Calculated properties

With PBEsol on rescaled r2SCAN geometries, we obtain for a free-standing [2-1-10] nanowire (d = 0.49 nm) of Pt2Al3 (P-3m1, No. 164) (5 atoms per repeat, as Al3Pt2, 300 K, current along the wire) (remark: not checked against measurements; partly reconstructed from the ideal cut) a ballistic Landauer conductance of 3.00 G₀, a ballistic conductance per unit cross-sectional area of 1.23 ×10¹⁵ S/m², a specific ballistic conductance (G/A) divided by its bulk value of 2.54 and a σ/σ_bulk (same constant τ) of 2.71. With PBEsol on rescaled r2SCAN geometries, we obtain for a free-standing [110] nanowire (d = 0.79 nm) of Al3Hf (I4/mmm, No. 139) (D022 structure, 16 atoms per repeat, as Al12Hf4, 300 K, current along the wire) (remark: not checked against measurements; run without spin, though it may be magnetic) a ballistic Landauer conductance of 2.02 G₀, a ballistic conductance per unit cross-sectional area of 0.320 ×10¹⁵ S/m², a specific ballistic conductance (G/A) divided by its bulk value of 0.692 and a σ/σ_bulk (same constant τ) of 0.307. With r2SCAN, we obtain for a free-standing 0.55 nm diameter [110] nanowire of W2N (I41/amd) (12 atoms per repeat, as W8N4, 300 K, current along the wire) (remark: not checked against measurements; partly reconstructed from the ideal cut; magnetic here, unlike the bulk, perhaps spuriously; functionals differ widely on its moments; its moments gain little, and may vanish with more k-points; gapped, so only thermal carriers conduct and the value is very unsure) a ballistic Landauer conductance of 0.0909 G₀, a ballistic conductance per unit cross-sectional area of 0.0295 ×10¹⁵ S/m², a specific ballistic conductance (G/A) divided by its bulk value of 0.0340 and a σ/σ_bulk (same constant τ) of 0.0053. With r2SCAN, we obtain for a free-standing 0.92 nm diameter [001] nanowire of HfSi2 (Cmcm) (15 atoms per repeat, as Hf5Si10, 300 K, current along the wire) (remark: not checked against measurements; partly reconstructed from the ideal cut; magnetic here, unlike the bulk, perhaps spuriously; very sensitive to the Fermi level) a ballistic Landauer conductance of 1.74 G₀, a ballistic conductance per unit cross-sectional area of 0.202 ×10¹⁵ S/m², a specific ballistic conductance (G/A) divided by its bulk value of 0.484, a σ/σ_bulk (same constant τ) of 0.247 and a relative contribution of the majority spin channel to the total ballistic conductance of 41 %.